Formula	Symmetry	Functional	Result
Cs$_3$Rb$_2$InI$_6$	C2/m	r²SCAN+rVV10	mean Bader charge (Cs) 0.81 e; mean Bader charge (Rb) 0.82 e; mean Bader charge (In) 0.65 e; mean Bader charge (I) -0.79 e
Hf$_4$CTe$_5$	C2/m	DFT (r2SCAN)	mean Bader charge (Hf) 1.73 e; mean Bader charge (C) -2.33 e; mean Bader charge (Te) -0.91 e
Mo$_2$Rh$_9$Zn	P4/mmm	DFT (r2SCAN)	mean Bader charge (Mo) 1.07 e; mean Bader charge (Rh) -0.29 e; mean Bader charge (Zn) 0.49 e
Ba$_2$MgAg$_4$In$_3$	P$\bar{4}$m2	DFT (r2SCAN)	mean Bader charge (Ba) 1.27 e; mean Bader charge (Mg) 1.30 e; mean Bader charge (Ag) -0.89 e; mean Bader charge (In) -0.10 e
HfPd2Pt	I4/mmm	DFT (r2SCAN)	mean Bader charge (Hf) 1.88 e; mean Bader charge (Pd) -0.48 e; mean Bader charge (Pt) -0.91 e
Na$_2$Rh$_2$SnO$_6$	C2/m	DFT (r2SCAN)	mean Bader charge (Na) 0.88 e; mean Bader charge (Rh) 1.30 e; mean Bader charge (Sn) 2.44 e; mean Bader charge (O) -1.14 e
LaRu4P3	P4/mmm	DFT (r2SCAN)	mean Bader charge (La) 1.58 e; mean Bader charge (Ru) -0.09 e; mean Bader charge (P) -0.41 e
C$_{12}$H$_{12}$NO$_2$P	P2$_1$	r²SCAN+rVV10	mean Bader charge (C) -0.15 e; mean Bader charge (H) 0.15 e; mean Bader charge (P) 3.37 e; mean Bader charge (O) -1.16 e; mean Bader charge (N) -1.04 e